Relaxed structures from a DFT study of one Xe atom on free-standing monolayer h-BN with a 13-atom hole (the three rings about one B) whose 9 rim atoms each carry one H

They can include metastable forms, forms that only their symmetry keeps from distorting, and reference structures, such as a clean host or a free molecule. Many lattices were held, and may come from another functional. Learned potentials proposed many of the starting structures, and made any amorphous part.

A sheet (41 B, 9 H, 42 N and 1 Xe atoms), relaxed in r2SCAN+rVV10:
93
Lattice="14.9898 8.6544 0 -14.9898 8.6544 0 0 0 14" pbc="T T F"
H 1.249 2.663 6.023
H -1.25 2.655 6.123
N 1.247 3.668 6.097
H -12.235 10.24 6.065
B 3.784 2.184 6.186
N 3.758 3.609 6.217
N -1.248 3.661 6.18
B -0.001 4.349 6.181
B 2.499 4.335 6.194
B -2.496 4.328 6.321
B 5.004 4.334 6.337
N 0 5.789 6.293
N 2.502 5.777 6.296
B 1.251 6.499 6.336
H -12.073 8.409 6.346
N -9.989 10.104 6.295
N -3.751 3.6 6.413
N 6.248 3.608 6.399
N -4.997 5.769 6.446
N -2.5 5.772 6.377
N 4.999 5.773 6.395
B -8.74 6.489 6.447
B -3.746 6.49 6.437
B -1.25 6.497 6.374
B 3.748 6.494 6.378
N -11.202 7.904 6.375
N -8.741 7.933 6.405
N 1.25 7.938 6.433
N 3.748 7.934 6.449
B -9.993 8.652 6.352
B -7.494 8.653 6.432
N -7.493 10.096 6.44
B -8.736 10.821 6.378
B -3.774 2.177 6.5
N -6.245 3.605 6.507
B -7.495 4.327 6.499
B -5 4.329 6.456
B 7.495 4.327 6.503
N -9.98 5.762 6.474
N -7.491 5.768 6.466
N 7.49 5.768 6.542
B -11.231 6.483 6.453
B -6.244 6.49 6.456
B 6.245 6.492 6.487
N -6.245 7.933 6.458
N -3.748 7.932 6.484
N -1.251 7.936 6.463
N 6.245 7.933 6.521
B -4.997 8.653 6.495
B -2.5 8.653 6.515
B 0 8.653 6.491
B 2.499 8.655 6.472
B 4.997 8.654 6.501
N -4.998 10.094 6.543
N 2.499 10.095 6.535
N 4.996 10.096 6.533
H 12.252 10.232 6.49
B -6.246 10.816 6.516
B 3.748 10.818 6.543
B 6.246 10.817 6.542
N 6.249 12.257 6.524
B 5 12.979 6.518
N 2.542 14.403 6.514
H 1.668 14.905 6.513
B 8.737 6.487 6.634
N 8.739 7.932 6.635
B 7.494 8.653 6.574
N -2.5 10.093 6.598
N -0.001 10.094 6.582
N 7.494 10.096 6.566
N 9.995 10.102 6.597
B -3.75 10.815 6.613
B -1.251 10.808 6.641
B 1.25 10.81 6.586
B 8.74 10.819 6.557
N -6.25 12.256 6.562
N 1.244 12.255 6.638
N 3.748 12.258 6.552
B 2.499 12.983 6.572
N 9.975 5.759 6.711
B 9.992 8.651 6.689
N -3.753 12.253 6.693
N -1.246 12.251 6.742
B -0.001 12.943 6.739
B -5.004 12.975 6.661
B 11.221 6.479 6.817
N 11.193 7.903 6.825
B -2.505 12.977 6.782
H 0.003 14.137 6.821
H 12.064 8.407 6.872
N -2.553 14.394 6.887
H -1.682 14.896 6.947
Xe 0.118 0.179 7.977

A sheet (41 B, 9 H, 42 N and 1 Xe atoms), relaxed in r2SCAN+rVV10:
93
Lattice="14.9898 8.6544 0 -14.9898 8.6544 0 0 0 14" pbc="T T F"
Xe -0.122 17.118 6.011
H 1.248 2.662 7.03
H -1.248 2.655 7.127
N 1.247 3.667 7.092
H -12.239 10.239 7.099
B 3.783 2.184 7.195
N 3.758 3.609 7.209
N -1.247 3.662 7.169
B 0 4.35 7.168
B 2.499 4.335 7.183
B -2.496 4.329 7.306
B 5.005 4.334 7.314
N 0 5.79 7.27
N 2.502 5.778 7.276
B -1.25 6.498 7.348
B 1.251 6.5 7.314
N -9.99 10.104 7.293
N -3.75 3.601 7.404
N 6.249 3.608 7.37
B -4.999 4.33 7.434
N -7.49 5.768 7.442
N -4.996 5.77 7.412
N -2.5 5.773 7.35
N 5 5.773 7.366
B -8.74 6.489 7.435
B -6.244 6.491 7.425
B -3.746 6.492 7.404
B 3.749 6.495 7.355
N -11.202 7.905 7.406
N -8.741 7.933 7.391
N -6.245 7.933 7.424
N -3.748 7.933 7.448
N -1.25 7.938 7.437
N 1.251 7.939 7.414
N 3.749 7.935 7.429
H -12.074 8.411 7.398
B -9.993 8.652 7.358
B -7.494 8.654 7.405
N -7.493 10.097 7.411
B -8.736 10.822 7.357
H -2.734 1.583 7.536
B -3.772 2.18 7.514
N -6.244 3.606 7.485
B -7.495 4.327 7.479
B 7.497 4.328 7.469
N -9.98 5.762 7.476
N 7.491 5.769 7.508
B -11.23 6.484 7.482
B 6.246 6.492 7.456
N 6.247 7.934 7.495
B -4.996 8.654 7.459
B -2.499 8.654 7.486
B 0 8.654 7.474
B 2.5 8.656 7.458
B 4.998 8.655 7.481
N -4.997 10.095 7.508
N 2.499 10.095 7.533
N 4.997 10.096 7.52
N 7.495 10.097 7.548
B -6.245 10.817 7.482
B 3.749 10.818 7.541
B 6.247 10.817 7.527
B 8.741 10.82 7.543
N -6.249 12.257 7.527
N 6.249 12.258 7.511
B 5.001 12.979 7.517
B 8.738 6.488 7.609
N 8.74 7.933 7.617
B 7.495 8.653 7.553
N -2.5 10.094 7.575
N 0 10.094 7.577
N 9.996 10.103 7.598
B -3.75 10.816 7.587
B -1.251 10.808 7.637
B 1.251 10.81 7.595
N 3.749 12.258 7.561
B -5.003 12.976 7.635
B 2.501 12.983 7.605
N 2.543 14.403 7.562
H 1.67 14.906 7.583
N 9.975 5.759 7.691
B 9.992 8.652 7.69
N -3.752 12.253 7.675
N 1.245 12.254 7.672
B 11.221 6.479 7.822
N 11.192 7.903 7.842
N -1.246 12.25 7.759
B 0.001 12.94 7.786
B -2.506 12.976 7.788
H 12.061 8.407 7.91
H 0.005 14.131 7.908
N -2.555 14.393 7.905
H -1.685 14.893 7.989
